Simulation summary

hexagonal BaBr2 in P-62m, +1.5% uniaxial strain along [1-100]; r2SCAN (remark: without LO-TO splitting); highest zone-center phonon frequency 138 cm-1
MgAgGaTe3 in Cm; PBEsol (remark: without LO-TO splitting); highest zone-center phonon frequency 259 cm-1
H₂InBr₅ in P1, no. 1; HSE06+D3(BJ) (remark: without LO-TO splitting); highest zone-center phonon frequency 2430 cm-1
cubic spinel CdIn₂O₄, -1% uniaxial strain along [001]; PET-OMat-S (machine-learned potential) (remark: without LO-TO splitting); highest zone-center phonon frequency 564 cm-1
Pd2Si in P-62m; SevenNet-0 (machine-learned potential) (remark: without LO-TO splitting); highest zone-center phonon frequency 324 cm-1
ordered Hg₀.₂Zn₀.₈Te in I4̄m2, no. 119, at 4 GPa; SevenNet-0 (machine-learned potential) (remark: without LO-TO splitting); highest zone-center phonon frequency 188 cm-1
SrCuSi₃ in I4mm, no. 107; PBEsol (remark: without LO-TO splitting); highest zone-center phonon frequency 374 cm-1
ZnCd₄S₂Se₃ in R3m, no. 160, +1% biaxial strain in the (0001) plane; HSE06 (remark: without LO-TO splitting); highest zone-center phonon frequency 293 cm-1
Mg₂EuAs₂ in P3̄m1, no. 164, -0.5% biaxial strain in the (0001) plane; CHGNet 0.3.0 (machine-learned potential) (remark: without LO-TO splitting); highest zone-center phonon frequency 230 cm-1
RhPdZnAl in P4mm, no. 99, at 12 GPa; HSE06 (remark: without LO-TO splitting); highest zone-center phonon frequency 367 cm-1
B₄PAs₂Sb in R3m, no. 160; r2SCAN (remark: without LO-TO splitting); highest zone-center phonon frequency 781 cm-1
WFeCoSi in F4̄3m, no. 216; HSE06 (remark: without LO-TO splitting); highest zone-center phonon frequency 296 cm-1
K₂NiF₆ in Fm3̄m, no. 225; r2SCAN (remark: without LO-TO splitting); highest zone-center phonon frequency 659 cm-1; vs experimental value: highest zone-centre phonon 658 cm⁻¹ (nu3 Ni-F stretch)
InGa₂Zn in P4/mmm, no. 123; PBEsol (remark: without LO-TO splitting); highest zone-center phonon frequency 163 cm-1
ZrNbZn in I4mm, no. 107; N12 (remark: without LO-TO splitting); highest zone-center phonon frequency 202 cm-1
LaPd₃Au₂ in P6/mmm, no. 191; PET-OMat-S (machine-learned potential) (remark: without LO-TO splitting); highest zone-center phonon frequency 229 cm-1
1T-PtTe₂, -2.4% biaxial strain in the (0001) plane; r2SCAN (remark: without LO-TO splitting); highest zone-center phonon frequency 178 cm-1
Cu₂ZnHfS₄ in I4̄2m, no. 121; PBEsol (remark: without LO-TO splitting); highest zone-center phonon frequency 368 cm-1
Mg₄RhAg in P4/mmm, no. 123; AM05 (remark: without LO-TO splitting); highest zone-center phonon frequency 348 cm-1
Mo₃S₂SeTe₃ in Cm, no. 8, at 2 GPa; PET-OMAD-S+D3(BJ) (machine-learned potential) (remark: without LO-TO splitting); highest zone-center phonon frequency 412 cm-1
HfSb2 in P4/nmm, +2.25% shear strain between [110] and [001]; PET-OMAD-S (machine-learned potential) (remark: without LO-TO splitting); highest zone-center phonon frequency 204 cm-1
YAlCO in R-3m; HSE06 (remark: without LO-TO splitting); highest zone-center phonon frequency 776 cm-1
BaMg₂P₂O₈ in P3̄, no. 147; WC (remark: without LO-TO splitting); highest zone-center phonon frequency 1160 cm-1
YNi₂GeAs in I4mm, no. 107, on the lattice of YNi2GeP; PBEsol (remark: without LO-TO splitting); highest zone-center phonon frequency 303 cm-1